{"formula": "(Y_Hf, V_O) defect pair at the 180° domain wall parallel to (100) in the polar orthorhombic Pca2₁ phase of HfO2", "case": "wall without tetragonal-mode reversal or polar-layer shift, moving with O kept inside its metal tetrahedron, one q = +1 complex per 51 Å² of wall, located at (0, 0, 0) and (0.25, -0.25, -0.25) in the non-polar parent cell, 3-fold O site", "xc": "r2SCAN on r2SCAN+rVV10 geometries", "remark": "not checked against measurements; the wall slides freely from some places; the fixed cell favours places midway through a step; depends on the cell's width; uncorrected for its images' field, which can attract the wall", "overall barrier to wall passage through the defect, lower-barrier direction [eV]": 0.741, "E_a for domain-wall motion past the defect (overall, hard direction) [eV]": 0.988}